Simulation summary

According to transition-state theory with Eckart tunneling on ωB97M-V//ωB97X-D3(BJ), the homogeneous gas-phase protolytic reaction between IrF6 and CH3OH producing Ir(CH3O)F5 and HF (remark: this method missed its lab check on rates; strong spin-orbit coupling is left out) has a log10 of the high-pressure-limit rate constant (cm³ molecule⁻¹ s⁻¹) at 100 °C of -22.6, a log10 of the high-pressure-limit rate constant (cm³ molecule⁻¹ s⁻¹) at 200 °C of -20.4, a log10 of the high-pressure-limit rate constant (cm³ molecule⁻¹ s⁻¹) at 300 °C of -18.8 and a log10 of the high-pressure-limit rate constant (cm³ molecule⁻¹ s⁻¹) at 400 °C of -17.7. According to transition-state theory with Eckart tunneling on PBE0-D3(BJ)//ωB97X-D3(BJ), the gas-phase ligand exchange SnCl4 + SiH2Cl2 → SnHCl3 + SiHCl3 (remark: not checked against measurements) has a log10 of the high-pressure-limit rate constant (cm³ molecule⁻¹ s⁻¹) at 100 °C of -31.2, a log10 of the high-pressure-limit rate constant (cm³ molecule⁻¹ s⁻¹) at 200 °C of -27.7, a log10 of the high-pressure-limit rate constant (cm³ molecule⁻¹ s⁻¹) at 300 °C of -25.5 and a log10 of the high-pressure-limit rate constant (cm³ molecule⁻¹ s⁻¹) at 400 °C of -23.9. According to transition-state theory with Eckart tunneling on PW6B95-D3(BJ)//ωB97X-D3(BJ), the gas-phase reaction MoOF4 + cyclo[NHSiH2NHSiH2] → Mo(cyclo[NSiH2NHSiH2])(OH)F4 (second reactant: a molecular model of a silazane ring of two Si; surface modeled: silicon nitride) (remark: not checked against measurements; a structure keeps a stray imaginary mode) has a log10 of the high-pressure-limit rate constant (cm³ molecule⁻¹ s⁻¹) at 100 °C of -33.5, a log10 of the high-pressure-limit rate constant (cm³ molecule⁻¹ s⁻¹) at 200 °C of -29.7, a log10 of the high-pressure-limit rate constant (cm³ molecule⁻¹ s⁻¹) at 300 °C of -27.1 and a log10 of the high-pressure-limit rate constant (cm³ molecule⁻¹ s⁻¹) at 400 °C of -25.3. At the transition-state theory with Eckart tunneling on PBE0-D3(BJ)//ωB97X-D3(BJ) level, the gas-phase abstraction pathway from WO2Cl2 + CH3 to WO2Cl + CH3Cl (remark: not checked against measurements; strong spin-orbit coupling is left out) shows a log10 of the high-pressure-limit rate constant (cm³ molecule⁻¹ s⁻¹) at 100 °C of -21.4, a log10 of the high-pressure-limit rate constant (cm³ molecule⁻¹ s⁻¹) at 200 °C of -18.8, a log10 of the high-pressure-limit rate constant (cm³ molecule⁻¹ s⁻¹) at 300 °C of -17.4 and a log10 of the high-pressure-limit rate constant (cm³ molecule⁻¹ s⁻¹) at 400 °C of -16.6. At the transition-state theory with Eckart tunneling on ωB97M-V//ωB97X-D3(BJ) level, the gas-phase protolysis Ru(EtCp)2 + HCOOH → Ru(EtCp)(HCOO) + EtCpH (EtCpH: 1-ethylcyclopentadiene) (remark: this method missed its lab check on rates) shows a log10 of the high-pressure-limit rate constant (cm³ molecule⁻¹ s⁻¹) at 100 °C of -39.4, a log10 of the high-pressure-limit rate constant (cm³ molecule⁻¹ s⁻¹) at 200 °C of -34.2, a log10 of the high-pressure-limit rate constant (cm³ molecule⁻¹ s⁻¹) at 300 °C of -30.7 and a log10 of the high-pressure-limit rate constant (cm³ molecule⁻¹ s⁻¹) at 400 °C of -28.3. At the transition-state theory with Eckart tunneling on PW6B95-D3(BJ)//ωB97X-D3(BJ) level, the homogeneous gas-phase silylation step SiHCl3 + Si2Cl6 → SiHCl2SiCl3 + SiCl4 (remark: not checked against measurements) shows a log10 of the high-pressure-limit rate constant (cm³ molecule⁻¹ s⁻¹) at 100 °C of -54.0, a log10 of the high-pressure-limit rate constant (cm³ molecule⁻¹ s⁻¹) at 200 °C of -45.8, a log10 of the high-pressure-limit rate constant (cm³ molecule⁻¹ s⁻¹) at 300 °C of -40.5 and a log10 of the high-pressure-limit rate constant (cm³ molecule⁻¹ s⁻¹) at 400 °C of -36.7. At the transition-state theory with Eckart tunneling on PW6B95-D3(BJ)//ωB97X-D3(BJ) level, the gas-phase oxidative addition Pt(CH3)2(cod) + NH3 → PtH(CH3)2(NH2)(cod) (cod: 1,5-cyclooctadiene) (remark: the same calculation in ωB97M-V missed its lab check on rates; may be far slower at low pressure) shows a log10 of the high-pressure-limit rate constant (cm³ molecule⁻¹ s⁻¹) at 100 °C of -42.0, a log10 of the high-pressure-limit rate constant (cm³ molecule⁻¹ s⁻¹) at 200 °C of -36.0, a log10 of the high-pressure-limit rate constant (cm³ molecule⁻¹ s⁻¹) at 300 °C of -32.0 and a log10 of the high-pressure-limit rate constant (cm³ molecule⁻¹ s⁻¹) at 400 °C of -29.2. At the transition-state theory with Eckart tunneling on r2SCAN-D4//ωB97X-D3(BJ) level, the gas-phase silylation TiF4 + Si2H6 → Ti(SiH3)F3 + SiH3F (remark: not checked against measurements) shows a log10 of the high-pressure-limit rate constant (cm³ molecule⁻¹ s⁻¹) at 100 °C of -34.5, a log10 of the high-pressure-limit rate constant (cm³ molecule⁻¹ s⁻¹) at 200 °C of -30.1, a log10 of the high-pressure-limit rate constant (cm³ molecule⁻¹ s⁻¹) at 300 °C of -27.2 and a log10 of the high-pressure-limit rate constant (cm³ molecule⁻¹ s⁻¹) at 400 °C of -25.2. According to transition-state theory with Eckart tunneling on PW6B95-D3(BJ)//ωB97X-D3(BJ), the protonolysis reaction TiCl4 + HN(CH3)2 → Ti(N(CH3)2)Cl3 + HCl in the gas phase (remark: the same calculation in ωB97M-V missed its lab check on rates) has a log10 of the high-pressure-limit rate constant (cm³ molecule⁻¹ s⁻¹) at 100 °C of -21.1, a log10 of the high-pressure-limit rate constant (cm³ molecule⁻¹ s⁻¹) at 200 °C of -19.6, a log10 of the high-pressure-limit rate constant (cm³ molecule⁻¹ s⁻¹) at 300 °C of -18.6 and a log10 of the high-pressure-limit rate constant (cm³ molecule⁻¹ s⁻¹) at 400 °C of -17.9. At the transition-state theory with Eckart tunneling on PW6B95-D3(BJ)//ωB97X-D3(BJ) level, the gas-phase abstraction pathway from AlH(CH3)2 + OH to Al(CH3)2 + H2O (remark: in ωB97M-V at 300 °C it's limited by collisions, so only an upper bound; overstated, as the saddle lies below the reactants) shows a log10 of the high-pressure-limit rate constant (cm³ molecule⁻¹ s⁻¹) at 100 °C of -9.2, a log10 of the high-pressure-limit rate constant (cm³ molecule⁻¹ s⁻¹) at 200 °C of -9.2, a log10 of the high-pressure-limit rate constant (cm³ molecule⁻¹ s⁻¹) at 300 °C of -9.1 and a log10 of the high-pressure-limit rate constant (cm³ molecule⁻¹ s⁻¹) at 400 °C of -9.1. At the transition-state theory with Eckart tunneling on CCSD(T)//ωB97X-D3(BJ) level, the gas-phase ligand-exchange reaction Si(CH3)4 + BH3 → SiH(CH3)3 + BH2CH3 (remark: not checked against measurements) shows a log10 of the high-pressure-limit rate constant (cm³ molecule⁻¹ s⁻¹) at 100 °C of -22.3, a log10 of the high-pressure-limit rate constant (cm³ molecule⁻¹ s⁻¹) at 200 °C of -20.4, a log10 of the high-pressure-limit rate constant (cm³ molecule⁻¹ s⁻¹) at 300 °C of -19.2 and a log10 of the high-pressure-limit rate constant (cm³ molecule⁻¹ s⁻¹) at 400 °C of -18.3. According to transition-state theory with Eckart tunneling on CCSD(T)//ωB97X-D3(BJ), the gas-phase ligand-exchange reaction WOF4 + BH3 → WH(O)F3 + BH2F (remark: not checked against measurements; in ωB97M-V at 300 °C it's limited by collisions, so only an upper bound; overstated, as the saddle lies below the reactants; a second search found a slower path, over a saddle; its basis overbinds saddles with such heavy atoms, so the barrier is probably too low) has a log10 of the high-pressure-limit rate constant (cm³ molecule⁻¹ s⁻¹) at 100 °C of -9.2, a log10 of the high-pressure-limit rate constant (cm³ molecule⁻¹ s⁻¹) at 200 °C of -9.3, a log10 of the high-pressure-limit rate constant (cm³ molecule⁻¹ s⁻¹) at 300 °C of -9.4 and a log10 of the high-pressure-limit rate constant (cm³ molecule⁻¹ s⁻¹) at 400 °C of -9.7.